DFT results

compound  system  theory  remark  result  experiment
a free-standing (111) film of 2 cation layers cut from monoclinic (P21/c) ZrO2  with 4 H2O taken up on each face per 49 Å² cell  PBEsol on r²SCAN+rVV10 geometries  not checked against measurements; sensitive to the arrangement of H  magnitude of the vacuum potential step across the slab 0.01 eV  -
SiCH3 adsorbed on Si-terminated TaSi2(10-12)  -  r²SCAN+rVV10//rev-vdW-DF2  the same calculation in rev-vdW-DF2 missed its lab check  ΔEf (vs. CH₄(g), SiH₄(g), H₂(g)) -0.57 eV  -
clean (010)-oriented NiSi surface (Pnma convention, b shorter than a and c)  C atom (bonded to H, 2 C and Pt) of intact adsorbed Pt(MeCp)Me3, surface coverage 0.89 nm⁻²  r²SCAN on r²SCAN+rVV10 geometries  the thin slab distorts; the surface is metastable, as it has a lower form; partly dissociated, with a bond stretched by over 18%; at best metastable, as a reacted form is lower  Bader effective charge of carbon in the ground state -0.27 e; net Bader charge of the core-ionized carbon atom, core-hole charge included -1.23 e; change in adsorbate Bader electron population from the ground state to the core-hole state (overestimates electron transfer) 0.69  -
rocksalt magnesia  lithium substituting for magnesium (LiMg)  HSE06  the host's gap may be too narrow; not checked against measurements  charge-state transition level (0/1-) referenced to the VBM 0.38 eV; charge-state transition level (0/1-) under the CBM 6.15 eV  MgO (Fm-3m): defect level above the valence band 0.69 eV (single crystal, for Li, acceptor, Li on Mg site, [Li]0 to [Li]- + hole, thermal activation energy of relaxation, thermally stimulated depolarization)